Relaxed structures from a DFT study of an N vacancy near the interface of pseudomorphic Al0.5Ga0.5N on GaN(0001)

They can include metastable forms and reference structures, such as a clean host or a free molecule. Learned potentials proposed many of the starting structures, and made any amorphous part.

A periodic cell (Al40Ga120N159, charge -1), relaxed in r2SCAN:
319
Lattice="12.7344 0 0 0 11.0283 0 0 0 25.6158" pbc="T T T"
N 4.906 4.677 0.609
N 0.007 1.841 0.732
N 6.371 1.85 0.725
N 9.559 1.845 0.684
N 3.19 1.913 0.726
N 1.661 4.572 0.722
N 8.01 4.614 0.665
N 11.181 4.6 0.728
N 0.033 7.34 0.7
N 3.195 7.364 0.727
N 6.403 7.401 0.667
N 9.578 7.362 0.727
N 1.605 10.126 0.733
N 4.773 10.145 0.699
N 7.976 10.129 0.729
N 11.157 10.106 0.689
Ga 11.145 0.916 1.347
Ga 6.419 3.701 1.318
Ga 9.576 3.683 1.343
Ga 7.971 6.447 1.332
Ga 4.82 6.476 1.319
Ga 6.367 9.224 1.347
Ga 1.612 0.946 1.372
Ga 7.965 0.94 1.356
Ga 4.747 0.965 1.382
Ga 0.045 3.679 1.369
Ga 1.621 6.395 1.383
Ga 11.17 6.436 1.359
Ga 0.014 9.18 1.352
Ga 3.194 9.202 1.362
Ga 9.565 9.201 1.355
Ga 3.366 3.79 1.466
N 1.518 0.856 3.309
N 7.921 0.927 3.308
N 11.097 0.885 3.303
N 4.652 1.012 3.34
N 12.666 3.638 3.306
N 6.399 3.68 3.268
N 9.532 3.672 3.299
N 1.623 6.283 3.341
N 7.954 6.448 3.29
N 11.139 6.419 3.311
N 4.8 6.481 3.269
N 12.725 9.124 3.309
N 3.166 9.171 3.314
N 6.336 9.235 3.303
N 9.534 9.186 3.308
Ga 4.677 4.553 3.66
Ga 9.519 1.835 3.934
Ga 12.686 1.806 3.936
Ga 6.309 1.857 3.922
Ga 7.944 4.606 3.927
Ga 11.122 4.582 3.939
Ga 0.031 7.27 3.943
Ga 3.177 7.31 3.925
Ga 9.55 7.348 3.932
Ga 6.362 7.378 3.926
Ga 1.569 10.075 3.941
Ga 7.941 10.12 3.934
Ga 11.138 10.076 3.938
Ga 4.723 10.163 3.938
Ga 2.954 2.005 4.018
Ga 1.643 4.307 4.014
N 4.71 4.562 5.762
N 6.34 1.828 5.886
N 9.526 1.828 5.894
N 12.704 1.819 5.905
N 7.93 4.59 5.886
N 11.112 4.581 5.903
N 3.162 7.34 5.888
N 6.35 7.342 5.885
N 9.536 7.342 5.893
N 12.717 7.334 5.901
N 1.568 10.087 5.904
N 4.756 10.099 5.896
N 7.94 10.102 5.895
N 11.125 10.093 5.898
N 3.153 1.798 5.981
N 1.546 4.587 5.977
Ga 1.556 0.893 6.55
Ga 4.753 0.905 6.529
Ga 7.93 0.916 6.518
Ga 11.115 0.904 6.526
Ga 3.157 3.659 6.525
Ga 6.308 3.679 6.464
Ga 9.517 3.667 6.521
Ga 12.698 3.656 6.548
Ga 1.574 6.42 6.53
Ga 4.749 6.388 6.464
Ga 7.939 6.426 6.515
Ga 11.125 6.418 6.527
Ga 3.167 9.174 6.521
Ga 6.344 9.179 6.515
Ga 9.53 9.18 6.523
Ga 12.715 9.169 6.525
N 1.563 0.902 8.511
N 4.765 0.906 8.495
N 7.939 0.912 8.483
N 11.119 0.907 8.488
N 3.17 3.669 8.495
N 6.339 3.673 8.451
N 9.527 3.667 8.483
N 12.706 3.66 8.51
N 1.576 6.43 8.497
N 4.76 6.413 8.451
N 7.943 6.426 8.477
N 11.124 6.423 8.491
N 3.169 9.18 8.488
N 6.35 9.18 8.478
N 9.532 9.181 8.486
N 12.715 9.178 8.488
Ga 3.168 1.828 9.106
Ga 6.347 1.838 9.104
Ga 9.531 1.83 9.111
Ga 12.709 1.823 9.13
Ga 1.575 4.587 9.107
Ga 4.757 4.587 9.11
Ga 7.931 4.586 9.095
Ga 11.117 4.585 9.121
Ga 3.175 7.338 9.105
Ga 6.346 7.339 9.094
Ga 9.531 7.342 9.114
Ga 12.72 7.342 9.118
Ga 1.574 10.091 9.121
Ga 4.762 10.1 9.113
Ga 7.938 10.101 9.11
Ga 11.126 10.099 9.114
N 3.173 1.832 11.072
N 6.354 1.836 11.072
N 9.54 1.833 11.072
N 12.717 1.829 11.09
N 1.581 4.59 11.073
N 4.763 4.589 11.075
N 7.946 4.59 11.061
N 11.124 4.589 11.083
N 3.175 7.343 11.073
N 6.356 7.346 11.06
N 9.536 7.345 11.077
N 12.724 7.347 11.078
N 1.578 10.097 11.084
N 4.767 10.103 11.074
N 7.944 10.103 11.075
N 11.133 10.104 11.075
Ga 1.583 0.913 11.701
Ga 4.763 0.914 11.706
Ga 7.947 0.916 11.698
Ga 11.126 0.911 11.716
Ga 3.17 3.669 11.706
Ga 6.357 3.673 11.699
Ga 9.533 3.67 11.709
Ga 12.723 3.672 11.702
Ga 1.581 6.426 11.708
Ga 4.768 6.428 11.699
Ga 7.943 6.426 11.704
Ga 11.131 6.429 11.703
Ga 3.176 9.182 11.7
Ga 6.354 9.181 11.706
Ga 9.539 9.186 11.7
Ga 12.721 9.183 11.715
N 1.619 0.935 13.659
N 4.74 0.9 13.678
N 7.985 0.936 13.655
N 11.105 0.899 13.684
N 0.026 3.693 13.659
N 3.148 3.657 13.679
N 6.394 3.693 13.656
N 9.513 3.656 13.68
N 1.557 6.414 13.68
N 7.922 6.413 13.676
N 4.803 6.45 13.656
N 11.169 6.45 13.659
N 3.211 9.206 13.657
N 6.332 9.169 13.678
N 9.577 9.207 13.657
N 12.698 9.171 13.684
Al 3.18 1.837 14.258
Ga 6.364 1.838 14.27
Al 9.546 1.837 14.26
Ga 12.731 1.837 14.272
Al 1.589 4.594 14.258
Ga 4.772 4.595 14.27
Al 7.955 4.595 14.259
Ga 11.139 4.595 14.272
Ga 3.181 7.352 14.272
Al 6.364 7.351 14.258
Ga 9.547 7.352 14.271
Al 12.731 7.351 14.26
Ga 1.589 10.109 14.273
Al 4.772 10.108 14.257
Ga 7.956 10.109 14.27
Al 11.138 10.108 14.262
N 3.152 1.821 16.154
N 9.52 1.821 16.156
N 0.031 1.857 16.232
N 6.399 1.858 16.23
N 1.561 4.578 16.155
N 4.807 4.615 16.23
N 7.929 4.579 16.155
N 11.174 4.615 16.232
N 6.336 7.336 16.154
N 12.703 7.335 16.157
N 3.215 7.372 16.232
N 9.583 7.372 16.231
N 1.623 10.129 16.233
N 4.744 10.093 16.153
N 7.991 10.129 16.23
N 11.111 10.092 16.159
Al 1.598 0.924 16.798
Ga 4.769 0.917 16.799
Al 7.966 0.924 16.796
Ga 11.137 0.917 16.804
Al 0.007 3.681 16.797
Ga 3.178 3.674 16.8
Al 6.374 3.681 16.795
Ga 9.546 3.674 16.801
Ga 1.586 6.431 16.801
Al 4.782 6.439 16.796
Ga 7.954 6.432 16.799
Al 11.15 6.438 16.798
Al 3.19 9.197 16.797
Ga 6.361 9.19 16.8
Al 9.558 9.196 16.798
Ga 12.729 9.188 16.804
N 1.634 0.946 18.691
N 8.003 0.945 18.688
N 0.044 3.701 18.69
N 6.412 3.702 18.688
N 4.818 6.462 18.688
N 11.187 6.459 18.691
N 3.225 9.219 18.69
N 9.594 9.217 18.691
N 4.749 0.907 18.756
N 11.12 0.906 18.763
N 3.16 3.664 18.758
N 9.53 3.663 18.759
N 1.567 6.42 18.758
N 7.936 6.422 18.756
N 6.342 9.181 18.757
N 12.711 9.177 18.763
Ga 0.017 1.849 19.34
Al 3.187 1.842 19.332
Ga 6.382 1.846 19.33
Al 9.556 1.841 19.332
Al 1.596 4.599 19.332
Ga 4.792 4.607 19.329
Al 7.967 4.6 19.326
Ga 11.162 4.605 19.337
Al 0.005 7.355 19.336
Ga 3.196 7.365 19.331
Al 6.373 7.36 19.326
Ga 9.569 7.363 19.334
Ga 1.607 10.122 19.34
Al 4.777 10.115 19.333
Ga 7.975 10.12 19.334
Al 11.148 10.112 19.336
N 3.16 1.828 21.22
N 9.53 1.825 21.222
N 1.571 4.584 21.219
N 7.946 4.586 21.212
N 6.35 7.349 21.213
N 12.716 7.34 21.226
N 4.75 10.102 21.223
N 11.122 10.096 21.226
N 0.046 1.866 21.3
N 6.41 1.86 21.285
N 4.825 4.627 21.286
N 11.194 4.622 21.296
N 3.223 7.385 21.287
N 9.6 7.38 21.292
N 1.635 10.141 21.299
N 8.005 10.137 21.292
Al 6.396 3.685 21.849
Al 4.795 6.458 21.85
Al 1.614 0.935 21.881
Ga 4.774 0.928 21.875
Al 7.977 0.932 21.867
Ga 11.148 0.922 21.872
Al 0.027 3.69 21.879
Ga 3.19 3.681 21.863
Ga 9.561 3.68 21.865
Ga 1.598 6.432 21.875
Ga 7.965 6.44 21.86
Al 11.165 6.445 21.872
Ga 0.006 9.192 21.875
Al 3.2 9.205 21.873
Ga 6.369 9.201 21.867
Al 9.569 9.202 21.87
N 6.448 3.699 23.727
N 4.832 6.497 23.729
N 4.747 0.922 23.83
N 11.126 0.906 23.826
N 1.653 0.961 23.775
N 8.011 0.952 23.758
N 0.071 3.709 23.772
N 3.184 3.678 23.809
N 9.546 3.666 23.817
N 1.58 6.414 23.831
N 7.943 6.429 23.813
N 11.202 6.465 23.764
N 3.234 9.228 23.764
N 6.344 9.199 23.821
N 9.603 9.222 23.761
N 12.719 9.175 23.831
Ga 4.83 4.63 24.33
Al 9.564 1.846 24.404
Ga 0.023 1.851 24.407
Al 3.199 1.879 24.439
Ga 6.385 1.854 24.394
Al 1.635 4.594 24.436
Al 7.985 4.606 24.39
Ga 11.177 4.606 24.401
Al 0.025 7.352 24.419
Ga 3.205 7.369 24.397
Al 6.384 7.376 24.392
Ga 9.577 7.365 24.396
Ga 1.614 10.129 24.406
Al 4.781 10.133 24.416
Ga 7.98 10.128 24.398
Al 11.158 10.113 24.409

A periodic cell (Al40Ga120N159, net moment 1 μB), relaxed in r2SCAN:
319
Lattice="12.7344 0 0 0 11.0283 0 0 0 25.6158" pbc="T T T"
N 0.002 1.84 0.727
N 6.369 1.845 0.726
N 9.554 1.841 0.681
N 3.185 1.883 0.713
N 1.63 4.582 0.709
N 4.845 4.64 0.67
N 7.983 4.605 0.673
N 11.164 4.598 0.727
N 0.018 7.345 0.692
N 3.189 7.361 0.727
N 6.383 7.377 0.674
N 9.566 7.358 0.726
N 1.599 10.121 0.73
N 4.771 10.131 0.692
N 7.968 10.12 0.727
N 11.149 10.106 0.684
Ga 7.965 0.93 1.35
Ga 11.139 0.914 1.339
Ga 6.402 3.688 1.329
Ga 9.562 3.677 1.337
Ga 7.963 6.441 1.332
Ga 4.8 6.464 1.33
Ga 0.004 9.184 1.342
Ga 6.364 9.208 1.339
Ga 1.599 0.934 1.355
Ga 4.761 0.942 1.358
Ga 0.021 3.676 1.353
Ga 3.276 3.736 1.376
Ga 1.604 6.417 1.358
Ga 11.158 6.437 1.352
Ga 3.19 9.2 1.353
Ga 9.56 9.197 1.35
N 1.556 0.897 3.303
N 7.937 0.923 3.304
N 11.119 0.9 3.298
N 4.699 0.982 3.319
N 6.374 3.676 3.283
N 9.54 3.672 3.296
N 12.71 3.655 3.301
N 1.614 6.34 3.319
N 7.953 6.441 3.291
N 11.143 6.425 3.306
N 4.781 6.452 3.283
N 3.173 9.181 3.307
N 6.343 9.215 3.298
N 9.542 9.188 3.304
N 12.733 9.153 3.301
Ga 4.726 4.575 3.805
Ga 6.338 1.844 3.929
Ga 9.534 1.834 3.935
Ga 12.706 1.82 3.936
Ga 7.952 4.604 3.931
Ga 11.132 4.589 3.936
Ga 0.016 7.307 3.941
Ga 3.177 7.334 3.931
Ga 9.549 7.35 3.932
Ga 6.364 7.367 3.931
Ga 1.58 10.092 3.938
Ga 4.744 10.139 3.938
Ga 7.948 10.113 3.933
Ga 11.14 10.09 3.936
Ga 3.067 1.927 3.98
Ga 1.623 4.45 3.975
N 4.736 4.575 5.811
N 3.167 1.823 5.934
N 6.353 1.832 5.886
N 9.537 1.832 5.891
N 12.717 1.828 5.896
N 1.574 4.588 5.929
N 7.942 4.592 5.886
N 11.128 4.587 5.894
N 3.171 7.347 5.887
N 6.356 7.346 5.885
N 9.542 7.346 5.889
N 12.727 7.341 5.894
N 1.579 10.1 5.895
N 4.763 10.106 5.892
N 7.948 10.104 5.891
N 11.133 10.1 5.893
Ga 1.569 0.906 6.54
Ga 4.766 0.912 6.53
Ga 7.944 0.915 6.523
Ga 11.126 0.91 6.527
Ga 3.169 3.667 6.537
Ga 6.338 3.675 6.494
Ga 9.533 3.67 6.524
Ga 12.713 3.663 6.538
Ga 1.583 6.429 6.529
Ga 4.76 6.413 6.494
Ga 7.948 6.429 6.521
Ga 11.133 6.425 6.527
Ga 3.174 9.184 6.526
Ga 6.354 9.185 6.521
Ga 9.539 9.184 6.525
Ga 12.723 9.179 6.526
N 1.577 0.911 8.495
N 4.768 0.913 8.486
N 7.947 0.915 8.482
N 11.13 0.913 8.483
N 3.177 3.673 8.49
N 6.35 3.675 8.462
N 9.538 3.671 8.48
N 12.72 3.668 8.493
N 1.583 6.43 8.486
N 4.766 6.421 8.462
N 7.95 6.429 8.477
N 11.133 6.428 8.486
N 3.175 9.184 8.484
N 6.357 9.185 8.478
N 9.54 9.185 8.483
N 12.724 9.184 8.483
Ga 3.175 1.832 9.116
Ga 6.356 1.838 9.112
Ga 9.54 1.834 9.115
Ga 12.72 1.83 9.126
Ga 1.582 4.591 9.116
Ga 4.766 4.591 9.118
Ga 7.945 4.591 9.106
Ga 11.128 4.59 9.121
Ga 3.178 7.344 9.112
Ga 6.356 7.345 9.105
Ga 9.539 7.347 9.117
Ga 12.726 7.347 9.118
Ga 1.581 10.1 9.122
Ga 4.768 10.104 9.116
Ga 7.947 10.104 9.115
Ga 11.133 10.104 9.116
N 3.179 1.836 11.072
N 6.358 1.837 11.072
N 9.545 1.836 11.071
N 12.724 1.833 11.082
N 1.586 4.593 11.072
N 4.767 4.591 11.076
N 7.952 4.593 11.064
N 11.131 4.591 11.079
N 3.177 7.346 11.073
N 6.361 7.349 11.064
N 9.541 7.348 11.076
N 12.729 7.35 11.073
N 1.583 10.103 11.08
N 4.771 10.107 11.071
N 7.949 10.105 11.075
N 11.138 10.107 11.072
Ga 1.587 0.916 11.705
Ga 4.768 0.916 11.712
Ga 7.952 0.918 11.702
Ga 11.132 0.914 11.716
Ga 3.175 3.672 11.714
Ga 6.362 3.675 11.704
Ga 9.54 3.672 11.713
Ga 12.728 3.674 11.705
Ga 1.585 6.429 11.713
Ga 4.771 6.431 11.704
Ga 7.949 6.428 11.71
Ga 11.136 6.431 11.705
Ga 3.179 9.187 11.704
Ga 6.359 9.185 11.712
Ga 9.545 9.188 11.703
Ga 12.725 9.186 11.716
N 1.62 0.937 13.659
N 4.742 0.9 13.68
N 7.987 0.937 13.656
N 11.107 0.9 13.683
N 0.028 3.694 13.659
N 3.15 3.658 13.681
N 6.396 3.694 13.657
N 9.515 3.658 13.68
N 1.558 6.415 13.681
N 7.924 6.414 13.678
N 4.804 6.451 13.657
N 11.171 6.451 13.658
N 3.212 9.208 13.657
N 6.333 9.171 13.679
N 9.579 9.208 13.657
N 12.7 9.172 13.683
Al 3.181 1.838 14.262
Ga 6.366 1.838 14.274
Al 9.548 1.838 14.262
Ga 12.733 1.838 14.275
Al 1.589 4.595 14.263
Ga 4.774 4.596 14.275
Al 7.956 4.595 14.262
Ga 11.141 4.596 14.275
Ga 3.182 7.353 14.275
Al 6.365 7.352 14.262
Ga 9.549 7.353 14.274
Al 12.732 7.352 14.263
Ga 1.59 10.109 14.276
Al 4.773 10.109 14.261
Ga 7.957 10.11 14.274
Al 11.14 10.109 14.264
N 3.151 1.821 16.158
N 9.518 1.82 16.158
N 0.03 1.857 16.234
N 6.397 1.857 16.233
N 1.559 4.577 16.158
N 4.806 4.614 16.234
N 7.927 4.578 16.158
N 11.173 4.614 16.234
N 6.335 7.335 16.158
N 12.702 7.335 16.159
N 3.213 7.371 16.234
N 9.581 7.371 16.233
N 1.622 10.128 16.235
N 4.742 10.092 16.157
N 7.989 10.128 16.233
N 11.11 10.092 16.159
Al 1.597 0.923 16.8
Ga 4.768 0.916 16.802
Al 7.964 0.923 16.798
Ga 11.135 0.916 16.804
Al 0.005 3.68 16.799
Ga 3.176 3.673 16.803
Al 6.373 3.681 16.798
Ga 9.544 3.673 16.803
Ga 1.584 6.43 16.803
Al 4.78 6.438 16.799
Ga 7.952 6.431 16.802
Al 11.148 6.438 16.799
Al 3.188 9.195 16.799
Ga 6.359 9.188 16.802
Al 9.556 9.195 16.799
Ga 12.727 9.187 16.805
N 1.63 0.943 18.694
N 7.998 0.943 18.692
N 0.039 3.699 18.694
N 6.407 3.7 18.692
N 4.814 6.458 18.693
N 11.182 6.457 18.694
N 3.221 9.216 18.694
N 9.59 9.214 18.693
N 4.746 0.904 18.762
N 11.115 0.904 18.765
N 3.155 3.661 18.763
N 9.524 3.661 18.762
N 1.563 6.418 18.763
N 7.931 6.419 18.761
N 6.338 9.177 18.762
N 12.706 9.175 18.765
Ga 0.012 1.847 19.337
Al 3.183 1.839 19.332
Ga 6.378 1.845 19.331
Al 9.551 1.839 19.332
Al 1.591 4.596 19.332
Ga 4.787 4.604 19.331
Al 7.96 4.597 19.329
Ga 11.156 4.603 19.335
Al 0 7.353 19.334
Ga 3.193 7.362 19.333
Al 6.368 7.355 19.329
Ga 9.563 7.361 19.333
Ga 1.603 10.119 19.337
Al 4.774 10.112 19.333
Ga 7.971 10.118 19.333
Al 11.142 10.11 19.334
N 3.154 1.824 21.225
N 9.522 1.822 21.224
N 1.564 4.58 21.225
N 7.934 4.581 21.22
N 6.341 7.341 21.221
N 12.707 7.336 21.227
N 4.745 10.097 21.226
N 11.114 10.093 21.226
N 0.039 1.862 21.3
N 6.404 1.859 21.292
N 4.816 4.621 21.294
N 11.184 4.618 21.297
N 3.218 7.378 21.294
N 9.591 7.376 21.295
N 1.629 10.135 21.299
N 7.997 10.133 21.294
Al 1.605 0.929 21.872
Ga 4.77 0.922 21.868
Al 7.97 0.927 21.865
Ga 11.14 0.918 21.866
Al 0.015 3.685 21.871
Ga 3.183 3.677 21.861
Al 6.384 3.683 21.856
Ga 9.552 3.676 21.863
Ga 1.59 6.431 21.868
Al 4.787 6.449 21.856
Ga 7.958 6.435 21.86
Al 11.156 6.441 21.868
Al 3.194 9.2 21.868
Ga 6.364 9.195 21.864
Al 9.562 9.198 21.866
Ga 12.732 9.189 21.868
N 6.425 3.7 23.746
N 4.822 6.476 23.747
N 4.742 0.913 23.83
N 8.003 0.947 23.759
N 11.117 0.903 23.825
N 1.641 0.952 23.771
N 0.055 3.704 23.769
N 3.167 3.669 23.819
N 9.532 3.662 23.821
N 1.569 6.413 23.83
N 7.934 6.423 23.819
N 11.191 6.46 23.763
N 3.227 9.221 23.763
N 6.338 9.186 23.823
N 9.594 9.217 23.761
N 12.71 9.173 23.828
Ga 0.012 1.846 24.394
Ga 6.379 1.848 24.389
Al 9.556 1.842 24.399
Al 3.19 1.86 24.414
Al 1.613 4.594 24.412
Ga 4.807 4.616 24.352
Al 7.972 4.602 24.391
Ga 11.162 4.604 24.392
Al 0.011 7.352 24.407
Ga 3.196 7.364 24.391
Al 6.376 7.366 24.392
Ga 9.566 7.361 24.39
Ga 1.605 10.121 24.395
Al 4.777 10.122 24.405
Ga 7.972 10.121 24.391
Al 11.148 10.111 24.401

A periodic cell (Al40Ga120N159, charge +1), relaxed in r2SCAN:
319
Lattice="12.7344 0 0 0 11.0283 0 0 0 25.6158" pbc="T T T"
N 0.001 1.839 0.725
N 3.182 1.838 0.691
N 6.37 1.839 0.725
N 9.549 1.837 0.68
N 1.59 4.595 0.691
N 4.776 4.596 0.741
N 7.955 4.594 0.682
N 11.146 4.596 0.727
N 0 7.35 0.682
N 3.185 7.356 0.726
N 6.363 7.35 0.682
N 9.552 7.352 0.726
N 1.594 10.113 0.727
N 4.773 10.112 0.681
N 7.96 10.109 0.726
N 11.141 10.107 0.68
Ga 3.178 3.674 1.243
Ga 1.586 0.919 1.343
Ga 4.781 0.913 1.331
Ga 7.968 0.919 1.344
Ga 11.134 0.913 1.332
Ga 6.381 3.673 1.344
Ga 9.545 3.672 1.332
Ga 12.729 3.673 1.343
Ga 1.587 6.442 1.331
Ga 4.779 6.448 1.344
Ga 7.955 6.432 1.333
Ga 11.146 6.438 1.345
Ga 3.188 9.198 1.344
Ga 6.363 9.189 1.332
Ga 9.556 9.192 1.345
Ga 12.728 9.188 1.332
N 1.603 0.942 3.299
N 4.764 0.941 3.292
N 7.958 0.92 3.3
N 11.143 0.917 3.293
N 0.023 3.675 3.299
N 6.349 3.675 3.3
N 9.549 3.675 3.294
N 1.605 6.415 3.292
N 4.763 6.419 3.3
N 7.953 6.433 3.294
N 11.148 6.434 3.301
N 0.007 9.189 3.294
N 3.185 9.194 3.3
N 6.356 9.191 3.294
N 9.553 9.191 3.301
Ga 3.184 1.847 3.941
Ga 6.373 1.835 3.938
Ga 9.552 1.836 3.937
Ga 12.728 1.835 3.937
Ga 1.595 4.594 3.941
Ga 4.779 4.597 3.942
Ga 7.961 4.601 3.938
Ga 11.141 4.6 3.935
Ga -0.001 7.351 3.938
Ga 3.183 7.359 3.938
Ga 6.37 7.353 3.939
Ga 9.55 7.353 3.933
Ga 1.595 10.111 3.936
Ga 4.771 10.113 3.939
Ga 7.959 10.107 3.933
Ga 11.143 10.107 3.936
N 6.368 1.838 5.887
N 9.551 1.838 5.889
N 12.733 1.838 5.886
N 3.184 1.852 5.88
N 1.602 4.591 5.88
N 4.765 4.591 5.88
N 7.956 4.595 5.888
N 11.145 4.595 5.886
N 0.003 7.351 5.888
N 3.183 7.356 5.887
N 6.364 7.352 5.888
N 9.55 7.351 5.887
N 1.593 10.115 5.886
N 4.774 10.115 5.888
N 7.958 10.108 5.887
N 11.143 10.108 5.889
Ga 1.585 0.92 6.529
Ga 4.781 0.921 6.529
Ga 7.961 0.916 6.53
Ga 11.14 0.917 6.529
Ga 3.184 3.678 6.547
Ga 6.371 3.672 6.529
Ga 9.551 3.675 6.528
Ga 12.729 3.672 6.528
Ga 1.594 6.44 6.529
Ga 4.772 6.441 6.53
Ga 7.959 6.435 6.529
Ga 11.141 6.434 6.529
Ga 0 9.192 6.528
Ga 3.183 9.196 6.532
Ga 6.367 9.193 6.528
Ga 9.55 9.189 6.528
N 1.593 0.921 8.479
N 4.772 0.922 8.477
N 7.957 0.92 8.482
N 11.143 0.92 8.48
N 0.001 3.678 8.478
N 3.183 3.677 8.486
N 6.364 3.678 8.479
N 9.55 3.677 8.478
N 1.592 6.431 8.476
N 4.774 6.431 8.479
N 7.958 6.434 8.479
N 11.142 6.434 8.481
N 0.001 9.191 8.478
N 3.182 9.191 8.482
N 6.365 9.191 8.479
N 9.55 9.191 8.482
Ga 3.184 1.838 9.125
Ga 6.365 1.838 9.122
Ga 9.551 1.839 9.12
Ga 12.732 1.838 9.122
Ga 1.591 4.597 9.125
Ga 4.775 4.596 9.127
Ga 7.96 4.597 9.119
Ga 11.14 4.596 9.121
Ga 0 7.354 9.119
Ga 3.182 7.352 9.123
Ga 6.368 7.354 9.119
Ga 9.549 7.353 9.122
Ga 1.59 10.109 9.122
Ga 4.776 10.111 9.12
Ga 7.957 10.109 9.122
Ga 11.143 10.11 9.119
N 3.185 1.84 11.073
N 6.363 1.837 11.075
N 9.552 1.84 11.07
N 12.732 1.838 11.075
N 1.593 4.597 11.072
N 4.772 4.594 11.078
N 7.96 4.596 11.07
N 11.14 4.594 11.075
N 0.002 7.354 11.07
N 3.18 7.351 11.076
N 6.368 7.354 11.07
N 9.547 7.351 11.076
N 1.589 10.109 11.076
N 4.777 10.112 11.07
N 7.955 10.108 11.076
N 11.144 10.111 11.07
Ga 1.592 0.92 11.71
Ga 4.773 0.918 11.72
Ga 7.96 0.92 11.708
Ga 11.14 0.918 11.718
Ga 0 3.677 11.709
Ga 3.181 3.676 11.721
Ga 6.368 3.677 11.71
Ga 9.548 3.675 11.718
Ga 1.589 6.433 11.72
Ga 4.776 6.435 11.71
Ga 7.956 6.432 11.718
Ga 11.143 6.434 11.707
Ga 3.184 9.192 11.708
Ga 6.364 9.19 11.719
Ga 9.551 9.191 11.708
Ga 12.731 9.19 11.718
N 1.623 0.938 13.66
N 4.744 0.902 13.684
N 7.99 0.938 13.659
N 11.111 0.902 13.682
N 0.031 3.695 13.66
N 3.152 3.659 13.684
N 6.398 3.695 13.66
N 9.519 3.659 13.682
N 1.56 6.416 13.683
N 7.927 6.416 13.682
N 4.806 6.452 13.66
N 11.174 6.452 13.659
N 3.214 9.209 13.659
N 6.335 9.173 13.682
N 9.582 9.209 13.659
N 12.703 9.173 13.682
Ga 0 1.839 14.279
Al 3.183 1.839 14.268
Ga 6.368 1.839 14.279
Al 9.55 1.839 14.266
Al 1.591 4.596 14.267
Ga 4.776 4.597 14.28
Al 7.959 4.596 14.266
Ga 11.143 4.597 14.279
Al -0.001 7.353 14.266
Ga 3.184 7.354 14.279
Al 6.367 7.353 14.267
Ga 9.551 7.354 14.278
Ga 1.592 10.11 14.279
Al 4.775 10.11 14.267
Ga 7.96 10.111 14.278
Al 11.142 10.11 14.266
N 3.15 1.82 16.163
N 9.517 1.819 16.161
N 0.029 1.856 16.237
N 6.396 1.856 16.238
N 1.558 4.576 16.163
N 4.804 4.613 16.238
N 7.925 4.576 16.162
N 11.172 4.613 16.237
N 6.333 7.333 16.162
N 12.701 7.333 16.162
N 3.213 7.37 16.238
N 9.58 7.37 16.236
N 1.621 10.127 16.237
N 4.742 10.091 16.162
N 7.988 10.127 16.236
N 11.109 10.091 16.161
Al 1.596 0.922 16.802
Ga 4.767 0.915 16.806
Al 7.963 0.922 16.801
Ga 11.134 0.915 16.805
Al 0.004 3.679 16.802
Ga 3.175 3.672 16.807
Al 6.371 3.679 16.802
Ga 9.542 3.672 16.805
Ga 1.583 6.429 16.806
Al 4.779 6.436 16.802
Ga 7.95 6.429 16.805
Al 11.146 6.436 16.801
Al 3.187 9.193 16.802
Ga 6.359 9.186 16.805
Al 9.555 9.193 16.8
Ga 12.726 9.186 16.805
N 1.626 0.94 18.698
N 7.993 0.94 18.697
N 0.035 3.697 18.698
N 6.401 3.697 18.698
N 4.81 6.454 18.698
N 11.177 6.454 18.697
N 3.218 9.211 18.698
N 9.585 9.211 18.696
N 4.743 0.901 18.768
N 11.11 0.901 18.767
N 3.151 3.658 18.769
N 9.518 3.658 18.767
N 1.559 6.415 18.768
N 7.926 6.415 18.767
N 6.335 9.172 18.767
N 12.702 9.172 18.767
Ga 0.006 1.843 19.333
Al 3.179 1.836 19.334
Ga 6.374 1.843 19.333
Al 9.546 1.836 19.332
Al 1.587 4.593 19.334
Ga 4.782 4.6 19.334
Al 7.954 4.593 19.333
Ga 11.149 4.6 19.333
Ga 3.19 7.357 19.333
Al 6.363 7.35 19.333
Ga 9.558 7.357 19.332
Al 12.729 7.35 19.333
Ga 1.598 10.114 19.333
Al 4.771 10.107 19.333
Ga 7.966 10.114 19.332
Al 11.137 10.107 19.332
N 3.148 1.818 21.232
N 9.515 1.818 21.227
N 1.556 4.575 21.232
N 7.923 4.575 21.229
N 6.331 7.332 21.229
N 12.699 7.332 21.228
N 4.74 10.089 21.229
N 11.107 10.089 21.227
N 0.031 1.857 21.299
N 6.398 1.857 21.3
N 4.806 4.613 21.302
N 11.173 4.614 21.299
N 3.214 7.371 21.3
N 9.582 7.37 21.298
N 1.623 10.128 21.299
N 7.99 10.127 21.297
Al 1.594 0.921 21.862
Ga 4.768 0.913 21.86
Al 7.964 0.921 21.862
Ga 11.132 0.913 21.86
Al 0.002 3.679 21.863
Ga 3.174 3.672 21.859
Al 6.372 3.679 21.863
Ga 9.542 3.671 21.86
Ga 1.582 6.43 21.86
Al 4.78 6.437 21.863
Ga 7.951 6.429 21.861
Al 11.146 6.436 21.863
Al 3.187 9.194 21.863
Ga 6.359 9.186 21.861
Al 9.555 9.193 21.862
Ga 12.724 9.186 21.86
N 1.627 0.941 23.764
N 4.74 0.9 23.827
N 7.995 0.94 23.761
N 11.108 0.899 23.824
N 0.035 3.697 23.764
N 3.149 3.657 23.835
N 6.402 3.697 23.765
N 9.516 3.657 23.825
N 1.557 6.413 23.828
N 7.924 6.414 23.826
N 4.811 6.454 23.765
N 11.178 6.454 23.762
N 3.219 9.212 23.762
N 6.332 9.171 23.825
N 9.586 9.211 23.761
N 12.7 9.171 23.825
Ga 0.001 1.84 24.383
Al 3.181 1.832 24.383
Ga 6.375 1.839 24.384
Al 9.548 1.837 24.394
Al 1.584 4.596 24.383
Ga 4.784 4.601 24.373
Al 7.958 4.595 24.395
Ga 11.144 4.6 24.385
Ga 3.187 7.358 24.384
Al 6.367 7.353 24.394
Ga 9.555 7.356 24.385
Al 12.729 7.352 24.394
Ga 1.595 10.111 24.384
Al 4.774 10.107 24.393
Ga 7.965 10.112 24.385
Al 11.139 10.107 24.394
